At the HSE06 level, Y on Hf's site next to Zr on Hf's site in monoclinic HfO2 (P21/c) (charge +1, spin 1, about C1 symmetry, nucleus: Hf with 7 O at 2.06 to 2.18 Å, 2.17 Å from the atom with the most spin) shows a N↑ − N↓ in the atom's Voronoi cell of -0.014 electrons, a site-projected net spin of s character (PAW sphere) of -0.001 electrons, a p contribution to the site's PAW-sphere spin magnetisation of -0.001 electrons and a d-projected spin magnetization within the atom's PAW sphere of -0.014 electrons.